Calculated properties

[PET-MAD-S 1.6 (machine-learned potential)] Lu₆AuHg in Pm3̄: elastic constant C11 = 135.9 GPa, elastic constant C12 = 50.41 GPa, elastic constant C44 = -46.45 GPa
[SevenNet-l3i5+D3(BJ) (machine-learned potential)] NaSr2Ta3O10 in P4/mmm (remark: doubtful: the cell is unstable against strain in DFT): elastic constant C11 = 290.7 GPa, elastic constant C12 = 33.10 GPa, elastic constant C13 = 53.73 GPa, elastic constant C33 = 133.6 GPa, elastic constant C44 = -390.2 GPa